{"formula": "phosphosilicate glass with one P to eight Si (modelled as Si32P4O74)", "case": "reaction P-O + HF → P-F + H-O of one molecule with one P-O bond, at one 1.58 Å bond picked for a low transition state, with the attacked P bonded to 4 O, and the leaving O to 1 P and 1 Si at an angle of 137° to the bond, in the product", "xc": "r2SCAN+rVV10", "remark": "the glass is a bond-switching model", "distance from the attacked P to the leaving O [Å]": 3.05, "distance from the attacked P to the molecule's F [Å]": 1.55, "distance from the molecule's F to the transferred H [Å]": 3.90, "distance from the leaving O to the transferred H [Å]": 0.98}
{"formula": "borophosphosilicate glass (Si28B6P4O75, B:P:Si = 3:2:14)", "case": "reaction P-O + H2O → P-OH + H-O of one molecule with one P-O bond, single typical bond, r = 1.56 Å, nearest neighbors 4 O for the attacked P and 1 P + 1 Si for the leaving O, θ = 147° at that O, molecule alongside but not yet reacted", "xc": "r2SCAN+rVV10", "remark": "the glass is a bond-switching model; other bonds change too", "distance from the attacked P to the leaving O [Å]": 1.55, "distance from the attacked P to the molecule's O [Å]": 3.34, "distance from the molecule's O to the transferred H [Å]": 1.04, "distance from the leaving O to the transferred H [Å]": 2.80}